Simulation summary

## gaseous GaCl2(AsH3)⁺, singlet, cation of: (arsine)dichlorogallium
ωB97X-D3(BJ) results
distance from the gallium centre to a ligand chlorine atom: 2.074 Å
Ga-As internuclear distance: 2.467 Å
minimum As-Ga-Cl angle: 112 deg
∠(As–Ga–Cl)_max: 113 deg
Cl–Ga–Cl angle: 136 deg